| compound | symmetry | case | method | average volume per atom [Å^3/atom] |
|---|---|---|---|---|
| MgCdS2 | P3m1 | -1% [1-100] uniaxial strain | DFT-PBEsol | 23.6 |
| RbCdSbBr3Cl3 | P1 | -0.8% [100] uniaxial strain | DFT-r2SCAN | 35.3 |
| VW2NbC4 | Cmmm | - | DFT-r2SCAN | 10.2 |
| SnSi7 | R3 | - | GFN1-xTB (tight binding) | 20.5 |
| Ta2ZnAl | Amm2 | biaxially strained by +2% in the (001) plane | DFT-r2SCAN | 16.6 |
| Ni2CuAl | Fmmm | - | DFT-r2SCAN | 11.2 |
| Pb3Ge2Si | P3m1 | - | DFT (LDA) | 28.7 |
| MoAgCu2 | Pmm2 | - | DFT-PBEsol | 13.9 |